{"formula": "non-crystalline Sb₀.₆Te₀.₂₉Sn₀.₀₆Se₀.₀₅", "xc": "r²SCAN with HSE06's shift", "remark": "a learned potential made the glass; this method failed a lab check: Tauc gap, between like materials", "calculated Tauc gap [eV]": 0.247}
{"formula": "non-crystalline Ta₀.₅₈Al₀.₂₆Y₀.₁₆Ox", "xc": "r²SCAN+rVV10", "remark": "a learned potential made the glass", "density [g/cm³]": 6.629, "Young's modulus [GPa]": 102, "mean coordination of the cations": 5.63, "mean bond length [Å]": 2.008, "formation energy [eV/atom]": -3.20}
{"formula": "non-crystalline S₀.₅₄Ge₀.₃₁Se₀.₁₅", "xc": "r²SCAN with HSE06's shift", "remark": "a learned potential made the glass", "refractive index at 1550 nm": 2.157}
{"formula": "non-crystalline Sn₀.₄₂Ga₀.₃₃Zn₀.₂₅Ox", "xc": "r²SCAN with HSE06's shift", "remark": "a learned potential made the glass", "refractive index at 633 nm": 2.018}
{"formula": "amorphous As39Se42S19", "xc": "r²SCAN", "remark": "a learned potential made the glass", "static dielectric constant": 9.77}
{"formula": "non-crystalline Se₀.₆₁S₀.₃₁Ge₀.₀₈", "xc": "r²SCAN with HSE06's shift", "remark": "a learned potential made the glass; this method failed a lab check: Tauc gap, between like materials", "calculated Tauc gap [eV]": 1.67}
{"formula": "non-crystalline Al₀.₅₈Si₀.₂₄Ta₀.₁₈Ox", "xc": "r²SCAN", "remark": "a learned potential made the glass", "static dielectric constant": 8.29}
{"formula": "non-crystalline Si₀.₆₂P₀.₂Zn₀.₁₈Ox", "xc": "r²SCAN", "remark": "a learned potential made the glass", "static dielectric constant": 5.02}
{"formula": "amorphous C63Si37 at 2.116 g/cm³", "xc": "r²SCAN+rVV10", "remark": "a learned potential made the glass", "Young's modulus [GPa]": 153, "mean coordination": 3.44, "mean bond length [Å]": 1.823, "formation energy [eV/atom]": 0.497, "pressure [GPa]": -3.6}
{"formula": "non-crystalline zirconium silicon oxynitride (Zr₀.₅₁Si₀.₄₉O₁.₁₅N₀.₅₆₇)", "xc": "r²SCAN with HSE06's shift", "remark": "a learned potential made the glass", "calculated Tauc gap [eV]": 3.78, "refractive index at 633 nm": 2.106}
{"formula": "amorphous Al30Zn29In24Si17 oxide", "xc": "r²SCAN with HSE06's shift", "remark": "a learned potential made the glass", "refractive index at 633 nm": 1.797}
{"formula": "non-crystalline Ta₀.₄₄Si₀.₃₇Hf₀.₁₉Ox", "xc": "r²SCAN+rVV10", "remark": "a learned potential made the glass", "density [g/cm³]": 5.893, "Young's modulus [GPa]": 87.1, "mean coordination of the cations": 5.00, "mean bond length [Å]": 1.872, "formation energy [eV/atom]": -3.10}
{"formula": "non-crystalline lanthanum yttrium strontium oxynitride (La₀.₅₄Y₀.₃₆Sr₀.₁O₁.₀₅₅N₀.₂₆₄)", "xc": "r²SCAN+rVV10", "remark": "a learned potential made the glass", "density [g/cm³]": 5.617, "Young's modulus [GPa]": 76.2, "mean coordination of the cations": 5.63, "mean bond length [Å]": 2.406, "formation energy [eV/atom]": -3.14}
{"formula": "non-crystalline Al₀.₇₉Nb₀.₂₁Ox", "xc": "r²SCAN+rVV10", "remark": "a learned potential made the glass", "density [g/cm³]": 3.751, "Young's modulus [GPa]": 143, "mean coordination of the cations": 4.96, "mean bond length [Å]": 1.862, "formation energy [eV/atom]": -3.13}
{"formula": "amorphous La77Zr23 oxynitride with 5% N", "xc": "r²SCAN+rVV10", "remark": "a learned potential made the glass", "density [g/cm³]": 6.060, "Young's modulus [GPa]": 85.2, "mean coordination of the cations": 6.36, "mean bond length [Å]": 2.398, "formation energy [eV/atom]": -3.57}
{"formula": "non-crystalline Al₀.₆Zr₀.₂₉Lu₀.₁₁Ox", "xc": "r²SCAN", "remark": "a learned potential made the glass", "static dielectric constant": 12.5}
{"formula": "non-crystalline Hf₀.₇₁Al₀.₂₉Ox", "xc": "r²SCAN+rVV10", "remark": "a learned potential made the glass", "density [g/cm³]": 8.080, "Young's modulus [GPa]": 163, "mean coordination of the cations": 5.95, "mean bond length [Å]": 2.043, "formation energy [eV/atom]": -3.60}
{"formula": "non-crystalline Sn₀.₄₄Al₀.₃₄In₀.₂₂Ox", "xc": "r²SCAN with HSE06's shift", "remark": "a learned potential made the glass", "refractive index at 633 nm": 1.947}
{"formula": "non-crystalline silicon magnesium oxynitride (Si₀.₇₁Mg₀.₂₉O₀.₄₃₇N₀.₈₄₉)", "xc": "r²SCAN+rVV10", "remark": "a learned potential made the glass", "density [g/cm³]": 2.954, "Young's modulus [GPa]": 186, "mean coordination of the cations": 4.23, "mean bond length [Å]": 1.844, "formation energy [eV/atom]": -1.72}
{"formula": "non-crystalline Si₀.₅₆Al₀.₂₃Mg₀.₂₁Ox", "xc": "r²SCAN+rVV10", "remark": "a learned potential made the glass", "density [g/cm³]": 2.587, "Young's modulus [GPa]": 85.8, "mean coordination of the cations": 4.21, "mean bond length [Å]": 1.754, "formation energy [eV/atom]": -3.01}
{"formula": "amorphous Zr42Ti38Al20 oxide", "xc": "r²SCAN with HSE06's shift", "remark": "a learned potential made the glass", "calculated Tauc gap [eV]": 4.40, "refractive index at 633 nm": 2.188}
{"formula": "non-crystalline In₀.₄₆Zn₀.₃Hf₀.₁₈Sn₀.₀₆Ox", "xc": "r²SCAN", "remark": "a learned potential made the glass", "static dielectric constant": 15.4}
{"formula": "non-crystalline Te₀.₅₆Ge₀.₂₇Sb₀.₁₇", "xc": "r²SCAN+rVV10", "remark": "a learned potential made the glass", "density [g/cm³]": 5.660, "Young's modulus [GPa]": 23.4, "mean coordination": 2.82, "mean bond length [Å]": 2.801, "formation energy [eV/atom]": 0.0401}
{"formula": "non-crystalline Sn₀.₅₁In₀.₂₃Si₀.₁₈Al₀.₀₈Ox", "xc": "r²SCAN", "remark": "a learned potential made the glass", "static dielectric constant": 12.8}
{"formula": "non-crystalline Hf₀.₈₃Ta₀.₁₇Ox", "xc": "r²SCAN", "remark": "a learned potential made the glass", "static dielectric constant": 18.4}
{"formula": "amorphous Ge17In12Te71", "xc": "r²SCAN", "remark": "a learned potential made the glass", "static dielectric constant": 32.5}
{"formula": "non-crystalline Al₀.₅₆Zr₀.₃₉Hf₀.₀₅Ox", "xc": "r²SCAN with HSE06's shift", "remark": "a learned potential made the glass", "calculated Tauc gap [eV]": 5.43, "refractive index at 633 nm": 1.930}
{"formula": "amorphous Bi44Te56 oxide", "xc": "r²SCAN+rVV10", "remark": "a learned potential made the glass", "density [g/cm³]": 6.916, "Young's modulus [GPa]": 43.2, "mean coordination of the cations": 4.76, "mean bond length [Å]": 2.158, "formation energy [eV/atom]": -1.22}
{"formula": "amorphous Si70Sr30 oxynitride with 25% N", "xc": "r²SCAN", "remark": "a learned potential made the glass", "formation energy [eV/atom]": -2.547}
{"formula": "amorphous Al54Mg46 oxide", "xc": "r²SCAN+rVV10", "remark": "a learned potential made the glass", "density [g/cm³]": 2.999, "Young's modulus [GPa]": 136, "mean coordination of the cations": 4.56, "mean bond length [Å]": 1.907, "formation energy [eV/atom]": -3.10}
{"formula": "non-crystalline Hf₀.₈Ta₀.₁₅Zr₀.₀₅Ox", "xc": "r²SCAN", "remark": "a learned potential made the glass", "static dielectric constant": 19.1}
{"formula": "non-crystalline germanium-silicon-selenium (10 at.% Ge, 50 at.% Si and 40 at.% Se)", "xc": "r²SCAN with HSE06's shift", "remark": "a learned potential made the glass", "refractive index at 1550 nm": 2.898}